Calculated properties

When the initial uptake of HfCl4 after the inhibitor acetic acid (100 Pa; a full layer wherever it stays) on pristine Cu(111) compared to a-Al₂O₃ with a surface OH density of 7.2 per nm² (precursor at 10 Pa) is calculated with transition-state theory on r2SCAN+rVV10 (no better than guessing on published processes) (remark: this method missed its lab check on sticking probabilities; first steps on ideal surfaces, not a film's selectivity; one patch of a glass that a learned potential made; the limits are for a further step that takes 1 s or no time; the slab has a lower form; this approach missed its lab check on selectivity; uptake on Al2O3 is rough; uptake on Cu(111) is rough), the minimum log10 ratio of the uptake rate on Cu(111) to that on Al₂O₃ at 250 °C is 0.0, the minimum log10 ratio of the uptake rate on Cu(111) to that on Al₂O₃ at 350 °C is 8.2, the upper end of the range of log10(rate on Cu(111) / rate on Al₂O₃) for uptake at 250 °C is 21.3 and the upper end of the range of log10(rate on Cu(111) / rate on Al₂O₃) for uptake at 350 °C is 20.8.